Formula; Case; Functional; Remark; A_iso(¹⁷⁷Hf) [MHz]; ¹⁷⁷Hf dipolar HFC A_dip (A∥ = A_iso + 2A_dip) [MHz]
monoclinic HfO2; vanadium on the hafnium site, charge 0, spin 1/2, about C1 symmetry, nucleus: Hf with 7 O at 2.03 to 2.26 Å, 3.19 Å from the atom with the most spin; r2SCAN on HSE06 geometries; "hardly checked against measurements for such a metal; the isotropic part lacks core polarization"; 9.15; 0.36